DFT results

HSE06 hybrid DFT predicts that a (010)-oriented orthorhombic ScAgTe2O8 surface (Cmmm) (10.7 Å thin film) has a computed direct gap Eg,dir of 1.119 eV.

DFT-LDA gives HgZn4S2Te3 (Cm) a computed direct gap Eg,dir of 0.374 eV.

HSE06 hybrid DFT predicts that a (001)-oriented orthorhombic ordered Rb0.5Li0.5Br surface (Immm) (7.7 Å thin film) has a computed direct gap Eg,dir of 4.966 eV.

GW (G0W0@PBE) gives AgMnO4 (P21/c) a computed direct gap Eg,dir of 1.698 eV.

HSE06 hybrid DFT predicts that the (100) surface of Mg2ZnO3 (Cmc21) (9.8 Å film) has a computed direct gap Eg,dir of 4.103 eV.

DFT (PBEsol) predicts that a (010) slab of monoclinic lead zinc sulfide (Pb3Zn2S5) (C2/m) (4.1 Å thin film) has a computed direct gap Eg,dir of 1.834 eV.

r2SCAN meta-GGA gives a (10-10) slab of trigonal magnesium scandium tin oxide (MgSc2SnO6) (P-3m1) (5.8 Å thin film) a computed direct gap Eg,dir of 2.029 eV.

sX-LDA gives the (100) surface of Si2GeSn (Ama2) (10.0 Å film, hydrogen-capped) a computed direct gap Eg,dir of 1.033 eV.

r2SCAN+rVV10 predicts that tetragonal PbFAt (P4/nmm) has a computed direct gap Eg,dir of 1.809 eV.

HISS predicts that a (100) slab of tetragonal thorium chloride (ThCl4) (I4_1/a) (6.4 Å thin film) (remark: doubtful: the cells may differ in a second way, such as a distortion that only some of them made, so their differences needn't come from the stated change) has a computed direct gap Eg,dir of 6.649 eV.

DFT (PBEsol) gives a (11-20) slab of rhombohedral rubidium potassium cadmium phosphide (Rb2K2CdP2) (R-3m) (8.7 Å thin film) a computed direct gap Eg,dir of 0.359 eV.

HSE06 hybrid DFT predicts that a (001) slab of cubic barium copper arsenide (BaCuAs) (P2_13) (9.9 Å thin film) has a computed direct gap Eg,dir of 1.712 eV.